{"formula": "YAG (yttrium aluminum garnet)", "sg": "No. 230", "case": "yttrium-site gadolinium", "xc": "DFT (r2SCAN)", "remark": "this charge state isn't settled", "nearest-neighbour Gd–O distance, charge state +1 [angstrom]": 2.28, "displacement of Gd from the lattice site in charge state +1 [angstrom]": 0.02}
{"formula": "C-type scandium(III) oxide", "case": "scandium-site gadolinium, Wyckoff 24d, CN = 6 (O), d_avg = 2.12 Å", "xc": "DD-RSH-CAM", "nearest-neighbour Gd–O distance, charge state 0 [angstrom]": 2.21, "displacement of Gd from the lattice site in charge state 0 [angstrom]": 0.04}